With GGA-PBE, we obtain for the (100) face of RuSe$_2$ (ruthenium diselenide) (space group Pnnm) (12.3-Å-thick slab) a work function of 4.7 eV.
Calculations on the (10$\bar{1}$0) face of ordered Na$_{0.75}$Li$_{0.25}$I (space group R$\bar{3}$m) (5.2-Å-thick slab) with r²SCAN (remark: doubtful: it includes the strain energy of another functional's geometry) yield a surface energy of 0.2 J/m².
With GGA-PBE, we obtain for the (001) surface of FeCo3 (space group P2/m) (8.1 Å film) a magnetic moment of 1.9 μB per atom.
With RPBE, we obtain for a (001) surface slab of Pt$_2$Ni$_3$Cu (~12 Å thick ({101} of the parent tetragonal lattice), outermost Ni replaced by Co) a magnetic moment of 0.6 μB per atom.
Calculations on a substitutional tin impurity at the phosphorus site (SnP) in beta-chromium phosphate (x_Sn = 16.7%) with r²SCAN (remark: not the ground state) yield a lattice constant a of 5.273 Å, a lattice constant b of 7.861 Å, a lattice constant c of 6.133 Å, a mean distance from the doped site to its 4 nearest neighbours of 1.919 Å and a change in volume per atom of 2.919 %.
Calculations on Cd$_3$SeTe$_2$ (space group P3m1) with GGA-PBE yield a calculated widest gap near the Fermi level of 0.248 eV and a calculated gap between filled and empty levels of 0.248 eV.
With GGA-PBEsol, we obtain for a neutral vacant nitrogen site (VN) (next to 2 Hf and 4 Zr) in ordered Hf$_{0.25}$Zr$_{0.75}$N (space group P$\bar{1}$) (32-atom supercell) a density of states within about 0.4 eV of the Fermi level of 0.323 states/eV per atom.
With GGA-PBE, we obtain for zinc-blende AlAs (space group F-43m) a lattice constant a of 5.734 Å. Measurements on AlAs (F-43m) find a = 5.66 Å (cubic, single crystal, 300 K).
With HSE06@PBE, we obtain for a (010) surface slab of BaSnS$_2$ (approx. thickness 12 Å, Ca instead of the outermost Ba) a calculated smallest direct gap of 2.488 eV.
Calculations on a neutral vacant oxygen site (VO) in body-centered tetragonal zinc oxide ((001)-oriented, in-plane biaxial strain of +3%, supercell size 32 atoms) with GGA-PBEsol yield a mean outward shift of the defect site's first shell of neighbours of -0.147 Å and a largest shift of a host atom of 0.233 Å.
With GGA-PBEsol, we obtain for Ni$_3$Sb$_4$ (space group C2/m) a formation energy of -0.2 eV per atom.
Calculations on a neutral gold-on-silver antisite defect (AuAg) in Au$_3$AgIn (space group P3m1) (30-atom supercell, referenced to the pure elements) with PET-OMAD-S (machine-learned potential) yield a formation energy of 0.0 eV.